Simulation summary

According to LAK with a full core hole on r2SCAN geometries, an O atom (neighbours Ga at 1.80 Å (which has 4 O), Ga at 1.85 Å (4 O), In at 2.24 Å (6 O)) in amorphous InGaZnO4 generated with a cooling rate of 270 K/ps (defect-free, quenched sample 2, 1 eV broadening, energy scale calibrated to ZnO's measured peak) (remark: such values missed their lab check; a learned potential made the glass) has an onset of the O K-edge absorption (where the cross-section reaches 0.25 Mb) of 532.40 eV, a centroid of the O K-edge absorption (over 528 to 548 eV) of 538.50 eV, a peak energy of the O K-edge absorption (1st of 2 peaks) of 534.7 eV and a peak energy of the O K-edge absorption (2nd of 2 peaks) of 541.0 eV.